Computed values

diamond cubic Si, neutral H_i, 32-atom simulation cell
functional: GGA-PBE
largest displacement of a host atom: 0.433 angstrom

InAlO3 [P63/mmc], neutral In_i, 30-atom simulation cell
functional: GGA-PBEsol
largest displacement of a host atom: 1.186 angstrom

Tl3Al3P3SbAs2 [P31m], neutral V_As, 36-atom simulation cell
functional: GGA-PBEsol
largest displacement of a host atom: 0.977 angstrom

rutile IrO2, neutral O_i, 24-atom simulation cell
functional: GGA-PBE
largest displacement of a host atom: 0.698 angstrom